{"compound": "In₂NP", "space_group": "P3m1", "system": "Te dopant on a P site (TeP) (site 1 of 2), 1/8 substitution", "method": "r2SCAN+SOC", "remark": "doubtful: it includes the strain energy of another functional's geometry", "substitution energy [eV]": 0.5}
{"compound": "Mg₃La₃AuIn₂", "space_group": "P31m", "system": "Al dopant on an In site (AlIn), 1/12 substitution", "method": "HSE06", "substitution energy [eV]": 0.5}
{"compound": "MnAl2", "space_group": "Cmcm", "system": "Tl substituting for Al (next to 6 Al and 6 Mn), 1 in 24", "method": "PBEsol", "remark": "not the ground state", "substitution energy [eV]": 2.1}
{"compound": "Y₄SiSeS₂", "space_group": "P2/m", "system": "Hf dopant on an Y site (HfY) (next to 3 S, 1 Se and 2 Si), 1/16 substitution", "method": "PET-OMAD-S (machine-learned potential)", "substitution energy [eV]": 1.3}
{"compound": "CrWCN", "space_group": "P3m1", "system": "S substituting for N, 1 in 9", "method": "PET-OMAD-S (machine-learned potential)", "substitution energy [eV]": 1.7}
{"compound": "K₂SrBe₂F₈", "space_group": "R3̄m", "system": "Mg dopant on a Be site (MgBe), 1/8 substitution", "method": "r2SCAN+D3(BJ)", "substitution energy [eV]": 0.6}
{"compound": "ordered Mg₀.₂Zn₀.₈", "space_group": "C2/m", "system": "Ga dopant on a Zn site (GaZn) (site 1 of 2), 1/24 substitution", "method": "LDA", "remark": "doubtful: it includes the strain energy of another functional's geometry", "substitution energy [eV]": -0.1}
{"compound": "AlB3P3As", "space_group": "Pm", "system": "Si substituting for As, 1 in 8", "method": "PET-OMAD-S (machine-learned potential)", "substitution energy [eV]": 0.6}
{"compound": "Si7C5Ge2", "space_group": "Imm2", "system": "Sn substituting for Ge, 1 in 4", "method": "PBEsol", "substitution energy [eV]": 1.0}
{"compound": "LiLa₂FeO₆", "space_group": "R3̄", "system": "F dopant on an O site (FO), 1/24 substitution", "method": "r2SCAN+rVV10", "remark": "not the ground state; doubtful: it includes the strain energy of another functional's geometry", "substitution energy [eV]": -1.7}
{"compound": "ordered Mg₀.₅Zn₀.₅Ni₂", "space_group": "F4̄3m", "system": "In dopant on a Zn site (InZn), 1/4 substitution", "method": "optB86b-vdW", "remark": "doubtful: it includes the strain energy of another functional's geometry", "substitution energy [eV]": -0.1}
{"compound": "HgZn₂Te₃", "space_group": "Pm", "system": "Ga dopant on a Zn site (GaZn) (site 4 of 4), 1/8 substitution", "method": "PBEsol", "substitution energy [eV]": 0.8}
{"compound": "RuPtNi3Al5", "space_group": "P4mm", "system": "Zn substituting for Al (site 2 of 5), 1 in 20", "method": "r2SCAN+rVV10", "remark": "doubtful: it includes the strain energy of another functional's geometry", "substitution energy [eV]": 0.8}
{"compound": "Y5Si3", "space_group": "P63/mcm", "system": "Pb substituting for Si, 1 in 12", "method": "HSE06", "substitution energy [eV]": 0.4}
{"compound": "Ti3Al", "space_group": "P63/mmc", "system": "Ir substituting for Ti, 1 in 18", "method": "LDA", "remark": "doubtful: it includes the strain energy of another functional's geometry", "substitution energy [eV]": -1.0}
{"compound": "TiTaAl₄", "space_group": "I4̄m2", "system": "Sn dopant on an Al site (SnAl) (next to 8 Al and 4 Ti), 1/16 substitution", "method": "HSE06", "remark": "doubtful: it includes the strain energy of another functional's geometry", "substitution energy [eV]": 1.1}
{"compound": "NbPd₉Al₂", "space_group": "P4/mmm", "system": "Au dopant on a Pd site (AuPd) (site 2 of 4), 1/36 substitution", "method": "GAM", "remark": "doubtful: it includes the strain energy of another functional's geometry", "substitution energy [eV]": 0.2}
{"compound": "RhNiCu₆", "space_group": "P4/mmm", "system": "Ag dopant on a Cu site (AgCu) (next to 8 Cu and 4 Rh), 1/24 substitution", "method": "r2SCAN", "substitution energy [eV]": 0.7}
{"compound": "GaAl₅As₄Sb₂", "space_group": "P2", "system": "Be dopant on an Al site (BeAl) (site 1 of 3), 1/10 substitution", "method": "r2SCAN", "substitution energy [eV]": 1.3}
{"compound": "Li₃HTeO₄", "space_group": "P2₁/m", "system": "Cu dopant on a Li site (CuLi) (site 1 of 2), 1/12 substitution", "method": "r2SCAN+D3(BJ)", "substitution energy [eV]": 3.5}
{"compound": "VMo₂S₄", "space_group": "P1̄", "system": "Cr dopant on a vanadium site (Cr_V), 1/4 substitution", "method": "PBEsol", "substitution energy [eV]": 0.7}
{"compound": "Cu₆Zn₃Sn₃S₈Se₄", "space_group": "Cm", "system": "Ga dopant on a Zn site (GaZn) (site 1 of 3), 1/6 substitution", "method": "HSE06", "substitution energy [eV]": 1.1}
{"compound": "CuAl2-type FeGe₂", "system": "Co dopant on a Ge site (CoGe), 1/16 substitution", "method": "PBEsol", "substitution energy [eV]": 1.0}
{"compound": "IrO₂", "space_group": "Pa3̄", "system": "P dopant on an O site (PO), 1/16 substitution", "method": "PBEsol", "substitution energy [eV]": 1.8}
{"compound": "Mg2SiO4", "space_group": "Cmc21", "system": "Se substituting for Mg (6-fold site), 1 in 20", "method": "PET-OMAD-S (machine-learned potential)", "substitution energy [eV]": 7.8}
{"compound": "CoAgCu₅", "space_group": "P1", "system": "Fe dopant on a Cu site (FeCu) (next to 1 Ag, 1 Co and 10 Cu), 1/20 substitution", "method": "WC", "remark": "doubtful: it includes the strain energy of another functional's geometry", "substitution energy [eV]": 0.7}
{"compound": "KBrF₄", "space_group": "I4/mcm", "system": "Ba dopant on a K site (BaK), 1/4 substitution", "method": "SevenNet-0+D3(BJ) (machine-learned potential)", "remark": "doubtful: it relaxed to a cell whose proportions differ from the given one's by over 8%", "substitution energy [eV]": -4.4}
{"compound": "Ti₂MoC₃", "space_group": "Pnma", "system": "Ta dopant on a Ti site (TaTi) (site 1 of 2), 1/16 substitution", "method": "r2SCAN+rVV10", "remark": "doubtful: it includes the strain energy of another functional's geometry", "substitution energy [eV]": 0.6}
{"compound": "MnAl₁₂", "space_group": "Im3̄", "system": "Ta dopant on a Mn site (TaMn), 1/4 substitution", "method": "HSE06", "substitution energy [eV]": -1.5}
{"compound": "Rb₃KZn₂Ge₂", "space_group": "Pm", "system": "Ba dopant on a Rb site (BaRb) (site 3 of 3), 1/12 substitution", "method": "MACE-MPA-0 (machine-learned potential)", "substitution energy [eV]": -0.5}
{"compound": "orthorhombic ZnSiN₂", "space_group": "Pna2₁", "system": "Au dopant on a Si site (AuSi), 1/8 substitution", "method": "r2SCAN", "substitution energy [eV]": 9.8}
{"compound": "YPd3Al2", "space_group": "P63/mmc", "system": "Zn substituting for Pd (4-fold site), 1 in 24", "method": "SevenNet-l3i5 (machine-learned potential)", "substitution energy [eV]": 1.3}